diamond cubic Si [Fd-3m], Ga on Si's site next to Pt on Si's site, net spin 1 μB at charge 0 and 0 μB at charge -1 by HISS (remark: the spin is unsure; such barriers missed their lab check, and real ones can be far lower) -> nonradiative electron capture barrier in the Marcus approximation, charge state 0 before capture 0.12 eV, Marcus barrier for valence-band hole capture by the -1 charge state 0.62 eV